Within DFT (r2SCAN), a Ga atom (bonded to 4 O; 3.65 Å from the defect) at interstitial H (charge -1; as H on metal; nearest metals In at 1.8 Å, Ga at 2.7 Å, Zn at 2.8 Å, Ga at 3.1 Å and In at 3.3 Å) in amorphous InGaZnO₄ with a low mass density of 4.75 g cm⁻³ (remark: not checked against measurements; a learned potential made the glass; usually not the lowest form at this charge; without the cell's charged background, about 0.2 eV higher per unit of positive charge; with the core hole its sign may differ) is found to have a Ga 1s binding energy shift in the initial-state approximation, relative to the Ga mean in the pristine film of 0.14 eV and an initial-state gallium 1s core-electron binding energy minus that of the same atom without the defect of 0.04 eV.